Simulation summary

[transition-state theory on rev-vdW-DF2//r²SCAN+rVV10] bare (110) face of tungsten, reaction HfCl4 → HfCl3* + Cl* at a full inhibitor layer of butanethiol (bound by BuSH → C4H9* + S* + ½ H2; 2.7 per nm²), less one molecule per cell,, at a gas pressure of 10 Pa, in a 1.48 nm² simulation cell (remark: not checked against measurements; an unconfirmed saddle; with estimated vibrations): log10 of the net rate per site in s⁻¹ at 150 °C, ignoring competing reactions = 4.1, log10 of the net rate per site in s⁻¹ at 250 °C, ignoring competing reactions = 4.0, log10 of the net rate per site in s⁻¹ at 350 °C, ignoring competing reactions = 3.6